First-principles data

| Compound | System | Theory | Remark | BDE(0 K) [eV] |
|---|---|---|---|---|
| gas-phase dissociation MgH(NMe2) → Mg(NMe2) + H | - | CCSD(T)//ωB97X-D3(BJ) | not checked against measurements | 2.97 |
| the gas-phase dissociation GaH2 → GaH + H | - | ωB97M-V//ωB97X-D3(BJ) | not checked against measurements | 1.62 |
| the gas-phase dissociation InCl2(PH3) → InCl(PH3) + Cl | - | PBE0-D3(BJ)//ωB97X-D3(BJ) | not checked against measurements | 2.18 |
| reaction RhOF2(g) → RhOF(g) + F(g) | - | CCSD(T)//ωB97X-D3(BJ) | not checked against measurements; some of this molecule's thresholds have a large triples correction | 3.46 |
| reaction IrCl(CO)2(g) → Ir(CO)2(g) + Cl(g) | - | PBE0-D3(BJ)//ωB97X-D3(BJ) | not checked against measurements; includes a large, rough spin-orbit shift | 4.00 |
| gas-phase dissociation NHSiMe3 → (CH3)2SiNH + CH3 | parent molecule: trimethylsilylaminyl radical | B2GP-PLYP-D3(BJ)//ωB97X-D3(BJ) | not checked against measurements | 1.70 |
| gas-phase dissociation SiMe3(dmae) → SiMe2(dmae) + CH3 | dmae: 2-dimethylaminoethoxo | PBE0-D3(BJ)//ωB97X-D3(BJ) | not checked against measurements | 3.77 |
| the gas-phase dissociation SiCl(SH) → Si(SH) + Cl | - | ωB97M-V//ωB97X-D3(BJ) | not checked against measurements | 4.44 |
| Zr–OH bond cleavage in gas-phase Zr(OH) | - | r2SCAN-D4//ωB97X-D3(BJ) | not checked against measurements; an atom's spin-orbit lowering may be too small | 5.18 |
| the gas-phase dissociation ReO3H → ReO2H + O | - | B2GP-PLYP-D3(BJ)//ωB97X-D3(BJ) | not checked against measurements; a ground state's spin is unsure | 6.95 |
| gas-phase dissociation C5F10O → i-C3F7 + CF3CO | parent molecule: perfluoro(3-methyl-2-butanone) | ωB97M-V//ωB97X-D3(BJ) | not checked against measurements | 3.31 |
| C2F5CH=CH2 → CH2CHCF2CF2 + F (gas phase) | parent molecule: 3,3,4,4,4-pentafluoro-1-butene | PBE0-D3(BJ)//ωB97X-D3(BJ) | not checked against measurements | 5.19 |